* CdHg2S3 (Cmc21), (1 0 0) face, 6.2 Å thick film: DFT-r2SCAN specific surface energy 0.2 J/m2
* AuBaSn (P63/mmc), (11-20) face, 7.0 Å thick film: DFT-PBEsol specific surface energy 0.7 J/m2
* Sr2GdO4 (Pbam), (100) surface, 12.2 Å film: SevenNet-0 (machine-learned potential) specific surface energy 1.0 J/m2
* MoTi (Pmmn), (0 1 0) face, 8.9 Å thick film: PET-OMat-S (machine-learned potential) specific surface energy 2.1 J/m2
* BiNbO4 (I41/a), (0 0 1) face, 8.4 Å thick film: DFT-r2SCAN specific surface energy 0.6 J/m2
* AuPt2Sr6 (P-31m), (11-20) face, 14.8 Å thick film: r2SCAN+SOC (remark: doubtful: it includes the strain energy of another functional's geometry) specific surface energy 0.6 J/m2
* Cs5HF4 (I4/m), (110) surface, 6.7 Å film: DFT-PBEsol specific surface energy 0.2 J/m2
* O4TaY (I41md), (1 1 0) face, 7.3 Å thick film: DFT-r2SCAN specific surface energy 1.0 J/m2
* In5Sn6 (C2/m), (1 1 0) face, 5.4 Å thick film: HISS (remark: doubtful: it includes the strain energy of another functional's geometry) specific surface energy 0.3 J/m2
* MoCuAl4 (P4/mmm), (101) surface, 16.9 Å film: HISS (remark: doubtful: it includes the strain energy of another functional's geometry) specific surface energy 1.4 J/m2
* Sc7Y3 (C2/m), (1 1 0) face, 9.0 Å thick film: DFT-PBEsol specific surface energy 1.3 J/m2
* Al3Cr (P63/mmc), (0001) face, 4.5 Å thick film: TM (remark: doubtful) specific surface energy 1.5 J/m2